First-principles data

Within DFT-r2SCAN, ordered In0.2Al0.8As0.8Sb0.2 (space group I-4m2, no. 119) (on the lattice of GaAl4As4Sb) is found to have a m_e* of 0.19 m₀.
BaSc2B2O7 (space group Cmcm) was studied in DFT-r2SCAN, where its hole effective mass (harmonic mean over directions) equals 2.392 m₀.